First-principles data

compound, system, functional, remark, change in E_ads with respect to the pristine surface (positive = less strongly bound) [eV]
N2H4 adsorbate on Ru(0001) precovered with ethylcyclopentadienyl at an areal density of 1.9 nm⁻², supercell area of 1.59 nm², optB88-vdW//rev-vdW-DF2, the same calculation in rev-vdW-DF2 missed its lab check on clean surfaces; the clean surface's cell may differ in width, 0.60
atomic H adsorbed on Si-terminated CoSi2(111) precovered with 1.3 Co(Cp) per nm², 1.49 nm² cell, r2SCAN+rVV10//rev-vdW-DF2, the same calculation in rev-vdW-DF2 missed its lab check on clean surfaces; the clean surface's cell may differ in width, 0.02
HCl on Cl-precovered Mo(321) (9.0 Cl/nm²), supercell area of 1.11 nm², optB88-vdW//rev-vdW-DF2, the same calculation in rev-vdW-DF2 missed its lab check on clean surfaces; an adsorbed state may be short-lived; it binds differently on the clean surface, 0.16
further H atom added to Ir(211) with an existing H coverage of 5.5 atoms nm⁻², supercell area of 1.82 nm², rev-vdW-DF2, this method missed its lab check on clean surfaces; the clean surface's cell may differ in width, 0.33
Ni(CO)4 adsorbed on Al/Ni-terminated NiAl(110) precovered with 12.8 Al per nm², 0.94 nm² cell, r2SCAN+rVV10//rev-vdW-DF2, the same calculation in rev-vdW-DF2 missed its lab check on clean surfaces; the surface itself rearranges; an adsorbed state may be short-lived; it binds differently on the clean surface, 0.02
"Cl/CoSi(100) (Co/Si termination, Si precoverage 16.6 nm⁻²)", supercell area of 1.56 nm², r2SCAN+rVV10//rev-vdW-DF2, the same calculation in rev-vdW-DF2 missed its lab check on clean surfaces; the surface itself rearranges; the layer rearranges into a lower form than its reference; the slab's lower magnetic state isn't used; the clean surface's cell may differ in width, -0.77
atomic O adsorbed on Rh(111) precovered with 7.6 O per nm², 1.57 nm² cell, rev-vdW-DF2, this method missed its lab check on clean surfaces; the search may have missed a lower arrangement of the layer; the clean surface's cell may differ in width, 0.85
cyclo[CCHCHCHCH] adsorbed on Si-terminated C54-TiSi2(111) precovered with 8.8 Si per nm², supercell area of 1.36 nm², rev-vdW-DF2, this method missed its lab check on clean surfaces; the surface itself rearranges, 0.31